Simulation summary

PBE predicts that ordered Zr₀.₅Hf₀.₅O₂ (space group I4₁/a) (remark: doubtful) has a hole mass (harmonic mean over directions) of 1.305 m_e.

LDA gives Al₂CGe (space group P6₃/mmc) (remark: doubtful) a density of states within about 0.2 eV of the Fermi level of 0.110 states/eV per atom.